Calculated properties

## aqueous [Sb(C2O4)(OH)2]⁻, seesaw, singlet, ligand bound by 2 carboxyl O; ligand, in any protonation state: oxalate
ωB97M-V/SMD//B3LYP-D4 with no outer waters results
intrinsic atomic orbital charge on Sb: 1.63 e
intrinsic atomic orbital charge on the oxalate ligand: -1.51 e
mean intrinsic atomic orbital charge per hydroxide ligand: -0.56 e
intrinsic atomic orbital charge on the most positive H: 0.393 e

## [Sb(NO3)(OH)2(H2O)2] in aqueous solution, distorted square pyramidal, singlet, ligand bound by 1 O; ligand, in any protonation state: nitrate
ωB97M-V/SMD//B3LYP-D4 with no outer waters results
intrinsic atomic orbital charge on Sb: 1.65 e
intrinsic atomic orbital charge on the NO3 ligand: -0.77 e
mean intrinsic atomic orbital charge per hydroxide ligand: -0.54 e
mean intrinsic atomic orbital charge per water ligand: 0.11 e
intrinsic atomic orbital charge on the most positive H: 0.439 e

## [SbCl5(H2O)] in aqueous solution, octahedral, singlet
ωB97M-V/SMD//B3LYP-D4 with no outer waters results
intrinsic atomic orbital charge on Sb: 1.67 e
mean intrinsic atomic orbital charge per Cl ligand: -0.38 e
intrinsic atomic orbital charge on the water ligand: 0.23 e
intrinsic atomic orbital charge on the most positive H: 0.459 e

## aqueous [Sb(NH2OH)(OH)3], seesaw, singlet, ligand bound by 1 amine N, protonated at O on N; ligand, in any protonation state: hydroxylamine
ωB97M-V/SMD//B3LYP-D4 with no outer waters results
intrinsic atomic orbital charge on Sb: 1.58 e
intrinsic atomic orbital charge on the NH2OH ligand: 0.07 e
mean intrinsic atomic orbital charge per hydroxide ligand: -0.55 e
intrinsic atomic orbital charge on the most positive H: 0.392 e

## aqueous-phase [Sb(OH)6]−, octahedral, singlet
ωB97M-V/SMD//B3LYP-D4 with no outer waters results
intrinsic atomic orbital charge on Sb: 2.39 e
mean intrinsic atomic orbital charge per hydroxide ligand: -0.56 e
intrinsic atomic orbital charge on the most positive H: 0.393 e

## aqueous [Sb(C6H4O2)(OH)(H2O)], seesaw, singlet, ligand bound by 2 phenolic O; ligand, in any protonation state: catecholate
ωB97M-V/SMD//B3LYP-D4 with no outer waters results
intrinsic atomic orbital charge on Sb: 1.63 e
intrinsic atomic orbital charge on the catecholate ligand: -1.20 e
intrinsic atomic orbital charge on the hydroxide ligand: -0.54 e
intrinsic atomic orbital charge on the water ligand: 0.11 e
intrinsic atomic orbital charge on the most positive H: 0.428 e